Calculated properties

fcc Rh Σ9 (114)[1-10] symmetrical tilt grain boundary with Ta impurity, Rh-site substitution at the loosest site, GB area per solute 1.23 nm²
functional: r2SCAN meta-GGA
remark: this method missed its lab check
segregation energy from a substitutional site in bulk Rh (negative if bound): -0.41 eV